Computed values

Task: estimate the r2SCAN meta-GGA result for Sc₅Co₄Au (P4/mmm, #123).
Answer: compression modulus 103 GPa

Q: What does r2SCAN+rVV10 give for In4BiTe2 (I41/amd)?
A: The small-sphere absorption in water over the 400–700 nm range is 14 μm²/μm³ and the small-sphere absorption in water over the 700–1350 nm range is 6.0 μm²/μm³.

Task: estimate the r2SCAN meta-GGA result for ZrCoPdZn (F4̄3m, #216).
Answer: Zr 4d PDOS at E_F (states/eV/Zr atom) 0.65, Co 3d PDOS at E_F (states/eV/Co atom) 0.24, Pd 4d PDOS at E_F (states/eV/Pd atom) 0.15 and Zn 3d PDOS at E_F (states/eV/Zn atom) 0.009

Task: estimate the r2SCAN+rVV10 result for TaSe (R3̄m, #166).
Answer: lightness in the CIE L*a*b* color space 73, a* -3, b* value -1 and CIELAB chroma C* 3